Simulation summary

crystal; space group; theory; result
Cu4 Si4 Y3; Immm; r2SCAN; "mean atoms-in-molecules (AIM) charge on Y 1.66 e; mean atoms-in-molecules (AIM) charge on Cu -0.33 e; mean atoms-in-molecules (AIM) charge on Si -0.91 e"
Co3 Cr1 Ni1; P-1; r2SCAN; "mean atoms-in-molecules (AIM) charge on Cr 0.72 e; mean atoms-in-molecules (AIM) charge on Co -0.15 e; mean atoms-in-molecules (AIM) charge on Ni -0.27 e"
C1 Ga2 N1 Ta4; P-3m1; r2SCAN; "mean atoms-in-molecules (AIM) charge on Ta 1.21 e; mean atoms-in-molecules (AIM) charge on Ga -0.56 e; mean atoms-in-molecules (AIM) charge on C -1.96 e; mean atoms-in-molecules (AIM) charge on N -1.78 e"
Au1 F6 Pd1; P-1; r2SCAN; "mean atoms-in-molecules (AIM) charge on Pd 1.86 e; mean atoms-in-molecules (AIM) charge on Au 1.38 e; mean atoms-in-molecules (AIM) charge on F -0.54 e"
Cr1 Pd6 Pt2; P-1; r2SCAN; "mean atoms-in-molecules (AIM) charge on Cr 1.12 e; mean atoms-in-molecules (AIM) charge on Pd -0.07 e; mean atoms-in-molecules (AIM) charge on Pt -0.35 e"
Ga4 Ru2 Y3; C2/m; r2SCAN; "mean atoms-in-molecules (AIM) charge on Y 1.66 e; mean atoms-in-molecules (AIM) charge on Ru -1.18 e; mean atoms-in-molecules (AIM) charge on Ga -0.65 e"
Ca3AuGa2; Cmmm; r2SCAN; "mean atoms-in-molecules (AIM) charge on Ca 1.33 e; mean atoms-in-molecules (AIM) charge on Au -1.57 e; mean atoms-in-molecules (AIM) charge on Ga -1.22 e"
Ni3 O16 P4 Sn1; Pm; r2SCAN+U; "mean atoms-in-molecules (AIM) charge on Ni 1.51 e; mean atoms-in-molecules (AIM) charge on Sn 2.69 e; mean atoms-in-molecules (AIM) charge on P 3.87 e; mean atoms-in-molecules (AIM) charge on O -1.42 e"